Computed values

[revTPSS] Hf4CN3 (I4/mmm, no. 139) (remark: doubtful: it includes the strain energy of another functional's geometry): formation energy = -1.73 eV/atom
[PBE+D3(BJ)] ordered PtS0.5Se1.5 (P3m1, no. 156), Sb dopant on a S site (SbS), on 1 of 4 sublattice sites: substitution energy E_sub = 0.10 eV
[PET-OMat-S (machine-learned potential)] CeIr2P2 (P4/nmm, no. 129): V/N = 16.6 Å^3/atom
[r2SCAN+D3(BJ)] ordered SnS1.5Te0.5 (P3m1, no. 156), Cl dopant on a S site (ClS) (site 2 of 3), on 1 of 12 sublattice sites: average DOS within approximately ±0.4 eV of the Fermi level = 0.333 states/eV per atom
[DFT (r2SCAN)] tetragonal WSi2 (I4/mmm), neutral H interstitial, under +1% of biaxial strain in the (001) plane, 27-atom cell, W-rich (remark: doubtful: it includes the strain energy of another functional's geometry): formation energy E_f = 1.52 eV
[DFT-LDA] 3C-aluminium nitride(110) surface, 6.2 Å thick film: EA = 3.60 eV [expt.: AlN (wurtzite, P63mc): electron affinity = 1.9 eV (298 K)]
[PET-OMAD-S (machine-learned potential)] CaAl2Si2 (P-3m1, no. 164), neutral missing Ca atom (VCa), biaxially strained by +1% in the (0001) plane, supercell of 30 atoms, pure-element chemical potentials: formation energy E_f = 3.55 eV
[DFT (PBEsol)] YNbO4 (yttrium orthoniobate) (P2/c, no. 13), (001)-oriented surface, 10.5 Å thick film: VBM depth below vacuum = 7.22 eV
[PET-OMat-S (machine-learned potential)] ZrNbCN(110) surface (P4/mmm, no. 123), 9.1 Å thick film: specific surface energy = 1.06 J/m2
[rVV10] MoS2 (moly disulfide), P dopant on a S site (PS) in a sheet, 12.5% P doping (remark: doubtful): work function φ = 6.00 eV
[DFT (r2SCAN)] Pb3MgSe2Te2 (R-3m, no. 166), neutral missing Pb atom (VPb) (next to 6 Te), pure-element reservoirs, 32-atom supercell (remark: doubtful: it includes the strain energy of another functional's geometry): formation energy E_f = 1.72 eV
[HSE06@PBE] LaBiAl2O6 (I-42m), (100) surface, 10.7 Å film: calculated VBM–CBM gap = 3.83 eV
[DFT (PBE)] PbCdTe2 (R-3m, no. 166) (remark: doubtful): average DOS within approximately ±0.2 eV of the Fermi level = 0.090 states/eV per atom
[optB88-vdW] ordered Hf0.5Zr0.5Se1.25Te0.75 (Pm, no. 6): calculated VBM–CBM gap = 0.00 eV
[DFT-LDA] Hf4Se4Te3S (P3m1) (remark: doubtful: it includes the strain energy of another functional's geometry): formation energy = -1.17 eV/atom
[MACE-MPA-0 (machine-learned potential)] WMoSi4 (I41/amd), (001) surface, 3.9 Å film: specific surface energy = 2.17 J/m2
[PET-OMat-S (machine-learned potential)] orthorhombic nickel monogermanide(001) surface, 8.6 Å thick film: specific surface energy = 1.24 J/m2
[DFT-LDA] AgCuS (Cmcm), (100) surface, 7.8 Å film: VBM depth below vacuum = 5.79 eV
[DFT (PBE)] Cs2Pt3S2Se2 (Fmm2, no. 42) (remark: doubtful): effective mass of electrons = 1.00 m_0
[RPBE+D3] β-beryllium monoxide, neutral missing Be atom (VBe), 32-atom supercell, Be-rich conditions (remark: doubtful: it includes the strain energy of another functional's geometry): formation energy E_f = 8.69 eV
[DFT (PBEsol)] AgBiOTe (P4/nmm) (remark: without LO-TO splitting): highest phonon wavenumber at q = 0 (without LO–TO splitting) = 364 cm^-1
[revPBE] KMnS2 (C2/c, no. 15): calculated VBM–CBM gap = 0.21 eV
[DFT-LDA] Mg3SnSe4 (Pm-3m, no. 221): average DOS within approximately ±0.4 eV of the Fermi level = 0.085 states/eV per atom
[PBE0@PBE] InAs (indium monoarsenide), thin film exposing the (110) face, thickness ≈ 9 Å: VBM depth below vacuum = 5.60 eV
[HSEsol] ZnIn2S4 (zinc thioindate), two-dimensional crystal: calculated highest occupied to lowest unoccupied eigenvalue gap = 0.168 eV
[DFT (r2SCAN)] C15 HfZn2 (Fd-3m, no. 227), Ta dopant on a Hf site (TaHf), 25% Ta doping: a-axis length = 7.219 angstrom, ⟨d_NN⟩ (dopant site, 16-fold coordination) = 3.010 angstrom, relative change in volume per atom = -2.383 %
[PET-MAD-S 1.6 (machine-learned potential)] Ga4P3N (P-43m), neutral F interstitial, 32-atom cell, from the pure elements: formation energy E_f = -1.75 eV
[DFT-LDA] MoSi2-type CuZr2: average DOS within approximately ±0.4 eV of the Fermi level = 0.708 states/eV per atom
[DFT (PBE)] Mg2GeSiN4 (Pc), neutral Ge-on-Mg antisite (site 2 of 2), 32-atom cell: average displacement of first-nearest-neighbor atoms away from the defect site = 0.142 angstrom, maximum host-atom displacement = 0.510 angstrom
[DFT (PBEsol)] Mo3TlTe3 (P63/m), (0001) surface, 9.2 Å film (remark: doubtful: it includes the strain energy of another functional's geometry): specific surface energy = 0.87 J/m2
[rSCAN] LiBeIrCu (F-43m, no. 216), Ni dopant on an Ir site (NiIr), 25% Ni doping (remark: doubtful): average DOS within approximately ±0.4 eV of the Fermi level = 0.277 states/eV per atom
[DFT (r2SCAN)] SrCaPCl(110) surface (P4/mmm, no. 123), 12.1 Å thick film: EA = 2.45 eV